First-principles data

ordered Hf0.5Zr0.25Ti0.25Se2 (P2), two-dimensional (2D) nanosheet, 1L by r²SCAN+D3(BJ) -> IP 5.77 eV
CdAg2GeTe4 (I-4) by PET-OMat-S (machine-learned potential) -> elastic stiffness constant C44 18.66 GPa, Voigt-Reuss-Hill Poisson ratio ν_VRH 0.342, polycrystalline longitudinal sound velocity 3.120 km/s, v_t (polycrystal) 1.528 km/s, Debye temperature from elastic constants 158.9 K
MnCoO4 (C2/m), Tc substituting for Mn, 1 in 6 by r²SCAN+D3(BJ) -> unit cell dimension a 10.11 Å, cell length b 2.837 Å, c 4.878 Å, average distance from the dopant site to its 6 nearest neighbors 1.904 Å, volume change per atom -0.136 %
WC-type MoC, substitutional tin impurity at the molybdenum site, substitution level 1/18 by DFT (r2SCAN) -> unit cell dimension a 2.930 Å, c 2.824 Å, average distance from the dopant site to its 6 nearest neighbors 2.338 Å, volume change per atom 1.497 %
Bi2In3Ca (C2/c), (001) face, t_film = 13.2 Å by DFT (PBEsol) -> DOS near E_F (about ±0.2 eV) 0.439 states/eV per atom
Sc6Al2O (Fm-3m), C substituting for O, 1 in 4 by DFT-LDA -> DOS near E_F (about ±0.4 eV) 0.930 states/eV per atom
Al9CuMoW (P312), substitutional tin impurity at the aluminum site (site 4 of 4), substitution level 1/27 by hybrid DFT (HSE06) -> DOS near E_F (about ±0.4 eV) 0.379 states/eV per atom
Sc5NO5 (C2/m), (100) face, t_film = 9.4 Å by DFT (r2SCAN) -> vacuum work function 2.54 eV
Sc5CN4 (I4/m), (001) surface, 4.5 Å film by hybrid DFT (HSE06) (remark: doubtful: it includes the strain energy of another functional's geometry) -> surface energy per unit area 1.34 J/m^2
TaW2MoSe8 (Cm) by r²SCAN+D3(BJ)-ATM -> DOS near E_F (about ±0.4 eV) 0.253 states/eV per atom
CrInO2 (R-3m), substitutional magnesium impurity at the indium site, substitution level 1/7 by DFT (r2SCAN) (remark: doubtful: it includes the strain energy of another functional's geometry) -> substitutional energy -0.89 eV
V4N3 (Fmmm) by DFT (PBEsol) -> cell volume per atom 9.3 Å³/atom